With RPA, on RPBE's structures, we obtain for the (0001) surface of BiPd2Te2 [P63/mmc] a RPA adsorption energy of H of 0.63 eV.
Calculations on a (001)-oriented surface of tetragonal MoPd7 [I4/mmm, no. 139] with RPA, on RPBE's structures yield a RPA adsorption energy of H of -0.43 eV, a CO adsorption energy (RPA) of -1.34 eV and an atomic hydrogen adsorption energy minus CO adsorption energy within the random-phase approximation (RPA) of 0.91 eV.
Calculations on the (10-10) surface of BaRh6B4 [P6/mmm] with RPA, on RPBE's structures yield a RPA adsorption energy of H of -0.84 eV, a CO adsorption energy (RPA) of -1.90 eV and an atomic hydrogen adsorption energy minus CO adsorption energy within the random-phase approximation (RPA) of 1.06 eV.
With RPA, on RPBE's structures, we obtain for the (110) surface of LiRhAl2 [Fm-3m] (sites: 1) a RPA adsorption energy of H of -0.35 eV.
With RPA, on RPBE's structures, we obtain for a (11-20)-oriented surface of rhombohedral CuGeAsTe [R3m, no. 160] (sites: 1) (remark: relaxed again to a volume 9% larger than its try's) a RPA adsorption energy of H of -0.26 eV.
With RPA, on RPBE's structures, we obtain for a (001)-oriented surface of orthorhombic Ta2Ru3Pd3 [Pmmm, no. 47] a RPA adsorption energy of H of -0.63 eV, a CO adsorption energy (RPA) of -1.66 eV and an atomic hydrogen adsorption energy minus CO adsorption energy within the random-phase approximation (RPA) of 1.03 eV.
Calculations on a (110)-oriented surface of tetragonal ScAu2 [I4/mmm, no. 139] (sites: 1) with RPA, on RPBE's structures yield a RPA adsorption energy of H of -0.14 eV.
Calculations on a (010)-oriented surface of orthorhombic CaPtAl [Pnma, no. 62] (sites: 1) with RPA, on RPBE's structures yield a RPA adsorption energy of H of -0.28 eV.
Calculations on a (100)-oriented surface of cubic Nd3ZnN [Pm-3m, no. 221] (sites: 1) with RPA, on RPBE's structures yield a RPA adsorption energy of H of -0.84 eV.
With RPA, on RPBE's structures, we obtain for a (001)-oriented surface of tetragonal NbAs [I4_1md, no. 109] (sites: 1) a RPA adsorption energy of H of -0.93 eV.
Calculations on the (0001) surface of TaVGeC [P-3m1] (sites: 1) with RPA, on RPBE's structures yield a RPA adsorption energy of H of -0.98 eV, a RPA adsorption energy of N of -2.07 eV and a RPA adsorption energy of H relative to that of N of 1.09 eV.
With RPA, on RPBE's structures, we obtain for the (20-1) surface of Sr2Pt2Al [C2/c] a RPA adsorption energy of H of -0.87 eV.
With RPA, on RPBE's structures, we obtain for the (112) surface of PrIrP [I41md] a RPA adsorption energy of H of -0.60 eV.
Calculations on the (0001) surface of Pt3Ag2 [R-3m] with RPA, on RPBE's structures yield a RPA adsorption energy of H of -0.54 eV, a CO adsorption energy (RPA) of -1.23 eV and an atomic hydrogen adsorption energy minus CO adsorption energy within the random-phase approximation (RPA) of 0.69 eV.
With RPA, on RPBE's structures, we obtain for a (010)-oriented surface of monoclinic Cu2CdSiSeS3 [Cm, no. 8] (sites: 1) a RPA adsorption energy of H of 0.94 eV.
With RPA, on RPBE's structures, we obtain for a (001)-oriented surface of tetragonal BaPd2GeAs [I4mm, no. 107] (sites: 1) a RPA adsorption energy of H of -0.10 eV.
Calculations on a (001)-oriented surface of tetragonal Fe2Al3 [I4/mmm, no. 139] (sites: 1) with RPA, on RPBE's structures yield a RPA adsorption energy of H of -0.09 eV.
With RPA, on RPBE's structures, we obtain for a (0001)-oriented surface of trigonal Nb2C [P-3m1, no. 164] (sites: 1) a RPA adsorption energy of H of -1.26 eV.